First-principles data

clean Si(001)-2×1, reaction GeH4(g) → GeH3* + H* (dissociative adsorption) at neighbouring atoms of two dimers in one row (bare Si and bare Si), 2.36 nm² cell / transition-state theory on r²SCAN+rVV10 (remark: this method missed its lab check on barriers) / log10 of the rate coefficient in s⁻¹ for crossing the barrier out of the adsorbed state at 800 °C: 11.1 / log10 of the rate coefficient in s⁻¹ for crossing the barrier out of the adsorbed state at 1000 °C: 11.3
wurtzite GaN, B_{i} center, net charge +3 e / r²SCAN / B-N bond length (3 nearest N atoms): 1.50 Å / stretching force constant between boron and each of its 3 nearest nitrogen atoms: 13.4 eV/Å² / B-Ga bond length (3 nearest Ga atoms): 2.26 Å / stretching force constant between boron and each of its 3 nearest gallium atoms: 7.2 eV/Å²
freestanding (011)-oriented monoclinic ZrO2 (P21/c) thin film with a thickness of 8 cation layers, H2O adsorbed on both faces, 4 per 38 Å² on each / PBEsol on r²SCAN+rVV10 geometries (remark: the same calculation in r2SCAN+rVV10 missed its lab check) / specific surface energy (mean of both faces, relative to the crystal and free H2O at 0 K): -0.58 J/m² / energy of adsorption on the initially bare film, per H2O (negative when energetically favoured): -1.226 eV
the gas-phase insertion RhCl3 + SiCl2 → Rh(SiCl3)Cl2 / PBE0-D3(BJ)//ωB97X-D3(BJ) (remark: the same calculation in ωB97M-V missed its lab check on transition metals' reaction enthalpies; a ground state's spin is unsure) / Δ_rH(298 K): -325.3 kJ mol⁻¹
monoclinic (P21/c) ZrO2 with La on 3.12% of the cation sites, Gd on 3.12% of the cation sites and compensating vacancies on 1.56% of the O sites, stress-free, one quasi-random Zr30LaGdO63 cell / r²SCAN (remark: not checked against measurements) / energy relative to the polar orthorhombic Pca2_1 phase: -31.2 meV per formula unit
h-BN, Au_{B} center / HSE / nearest-neighbour Au–N distance, charge state +1: 1.94 Å / Δr(Au) from the lattice site, q = +1: 1.29 Å / nearest-neighbour Au–N distance, charge state 0: 2.04 Å / Δr(Au) from the lattice site, q = 0: 1.27 Å / nearest-neighbour Au–N distance, charge state -1: 2.12 Å / Δr(Au) from the lattice site, q = -1: 1.27 Å
the reaction Ru(acac)2(CO)2(g) + 3/2 [Al(N(CH3)2)3]2(g) → RuAl(s) + 2 Al(N(CH3)2)2(acac)(g) + 5 CH3NCH2(g) + 2 CO(g) + 5/2 H2(g), acac: acetylacetonate / RPBE//rev-vdW-DF2 (remark: this method missed its lab check, putting depositions too far uphill) / electronic reaction energy ΔE_r: 3.95 eV / thermodynamic driving force as ΔG of reaction at 200 °C, each gas at 1 bar: -4.04 eV / thermodynamic driving force as ΔG of reaction at 300 °C, each gas at 1 bar: -5.47 eV / thermodynamic driving force as ΔG of reaction at 400 °C, each gas at 1 bar: -6.89 eV
(0001) surface of β-Si3N4 covered by 6.0 OH and 6.0 NH per nm², reaction O-H* + SiMe3(NMe2) → O-SiMe3* + HNMe2 (first ligand exchange), in-plane supercell area 1.50 nm² / HSE06-D3(BJ)//r²SCAN+rVV10 (remark: r2SCAN+rVV10 missed its lab check on barriers) / activation barrier from the adsorbed state: 0.63 eV / TS energy vs. separated reactants: -0.34 eV / reverse barrier from the adsorbed products: 1.59 eV / E_a,overall incl. desorption (largest energy increase from any state to a later one): 0.91 eV
clean amorphous Al2O3, aniline adsorbed, supercell area 1.11 nm², p_gas = 10 Pa / transition-state theory on optB88-vdW//r²SCAN+rVV10 (remark: not checked against measurements; one patch of a glass that a learned potential made) / log10 of the equilibrium fractional coverage by the intact molecule at 250 °C, ignoring reactions: 0.0
gaseous MoCl4(OMe), name: tetrachloro(methoxo)molybdenum / ωB97M-V without VV10//ωB97X-D3(BJ) / net dipole moment: 4.43 D
monoclinic As2Se3, Cl_{i} center, growth conditions chosen to minimise the dopant's formation energy, Cl chemical potential -1.2 eV referenced to the element / r²SCAN+rVV10 with HSE06 band edges (remark: a lower state may be missing; not converged with the cell's size; not checked against measurements) / formation energy in the +1 charge state with the Fermi level at the valence band maximum: 0.94 eV / formation energy in the 0 charge state with the Fermi level at the valence band maximum: 1.81 eV / formation energy in the -1 charge state with the Fermi level at the valence band maximum: 2.48 eV / defect formation energy at mid-gap: 1.48 eV
reaction SiF* → F* + Si* on Si-terminated C54-TiSi2(111) precovered with 8.8 Si per nm², slab cell with a surface area of 1.36 nm² / RPBE//rev-vdW-DF2 (remark: not checked against measurements) / reaction energy for separately adsorbed reactants and products: 0.07 eV